## Ti6NiSb2 [P-62m]
r²SCAN results
occupation n_3d per Ti atom: 3.0
occupied Ti 3d band center relative to the Fermi level: -1.52 eV
occupation n_3d per Ni atom: 8.7
occupied Ni 3d band center relative to the Fermi level: -2.85 eV
occupation n_5s per Sb atom: 1.5
occupied Sb 5s band center relative to the Fermi level: -10.51 eV

## Sr₂Ni₃IrSn₄ [P4̄m2, no. 115]
r²SCAN results
bulk resistivity times mean free path along the axis where the product is largest: 37.2 ×10⁻¹⁶ Ω m²
transport spin polarization: 10 %

## Ti₄GaAl₅ [P4/m, no. 83]
r²SCAN results
bulk resistivity times mean free path along the axis where the product is largest: 16.4 ×10⁻¹⁶ Ω m²

## LaTiF₆ [Immm, no. 71]
r²SCAN+U results
mean local plus induced spin moment per Ti atom: 1 μB